Within PBEsol, a (100) surface slab of SrMnRhGe$_{2}$ (about 8 Å thick, with Ti for the outermost Mn) is found to have an average nearest-neighbour interatomic distance of 2.589 Å, a distance between the outermost atomic planes of 6.612 Å and a substituent–host nearest-neighbor distance in the film of 2.532 Å.

Within r2SCAN, a (11$\bar{2}$0)-oriented AgInSe$_{2}$ surface (P3m1, trigonal) (8.6 Å film) is found to have an average nearest-neighbour interatomic distance of 2.562 Å, a film thickness t from the outermost nuclear positions of 7.626 Å and a minimum distance between any two atoms of 2.475 Å.

Within r2SCAN, a (11$\bar{2}$0)-oriented AgCuAl$_{3}$ surface (P$\bar{3}$m1, trigonal) (8.4 Å film) is found to have an average nearest-neighbour interatomic distance of 2.526 Å, a film thickness t from the outermost nuclear positions of 6.946 Å and a minimum distance between any two atoms of 2.475 Å.

Within r2SCAN, a (10$\bar{1}$0)-oriented Ti$_{6}$Bi$_{2}$P surface (P$\bar{6}$2m, hexagonal) (12.5 Å film) is found to have an average nearest-neighbour interatomic distance of 2.587 Å, a film thickness t from the outermost nuclear positions of 10.77 Å and a minimum distance between any two atoms of 2.450 Å.

The (001) surface of RhBi2 (P21/c) (6.2 Å film) was studied in r2SCAN, where its average nearest-neighbour interatomic distance equals 2.768 Å, its film thickness t from the outermost nuclear positions equals 3.946 Å and its minimum distance between any two atoms equals 2.759 Å.

a (11$\bar{2}$0)-oriented InAl$_{3}$P$_{3}$Sb surface (R3m, rhombohedral) (10.1 Å film) was studied in HSE06, where its average nearest-neighbour interatomic distance equals 2.407 Å, its film thickness t from the outermost nuclear positions equals 9.218 Å and its minimum distance between any two atoms equals 2.314 Å.

Within HSE06, the (11-20) surface of Cs2KI3 (P-3m1) (5.2 Å film) is found to have an average nearest-neighbour interatomic distance of 3.550 Å, a film thickness t from the outermost nuclear positions of 2.626 Å and a minimum distance between any two atoms of 3.396 Å.

Within r2SCAN, a (110)-oriented Zr$_{2}$TiCu surface (P4/mmm, tetragonal) (10.8 Å film) is found to have an average nearest-neighbour interatomic distance of 2.776 Å, a film thickness t from the outermost nuclear positions of 8.839 Å and a minimum distance between any two atoms of 2.706 Å.

a (110)-oriented MnPt$_{2}$Al surface (P4/mmm, tetragonal) (4.0 Å film) was studied in PBEsol (remark: not the ground state), where its average nearest-neighbour interatomic distance equals 2.605 Å, its film thickness t from the outermost nuclear positions equals 2.351 Å and its minimum distance between any two atoms equals 2.563 Å.

The (10-10) surface of Ba6Pt2Au (P-31m) (20.5 Å film) was studied in r2SCAN, where its average nearest-neighbour interatomic distance equals 3.079 Å, its film thickness t from the outermost nuclear positions equals 18.60 Å and its minimum distance between any two atoms equals 2.947 Å.

Within HSE06, a (001)-oriented Ti$_{2}$GeO$_{6}$ surface (P4$_{2}$/mnm, tetragonal) (13.2 Å film) is found to have an average nearest-neighbour interatomic distance of 1.868 Å, a film thickness t from the outermost nuclear positions of 11.68 Å and a minimum distance between any two atoms of 1.804 Å.

a (010)-oriented Ca$_{3}$Al$_{2}$Si$_{2}$ surface (Immm, orthorhombic) (4.5 Å film) was studied in r2SCAN, where its average nearest-neighbour interatomic distance equals 2.659 Å, its film thickness t from the outermost nuclear positions equals 2.935 Å and its minimum distance between any two atoms equals 2.447 Å.